First-principles data

When SrO (Fm-3m) is measured, the formation enthalpy is -3.059 eV/atom (298 K).
Q: What does SCAN give for rock-salt SrO in Fm-3m?
A: The formation enthalpy is -3.0 eV per atom.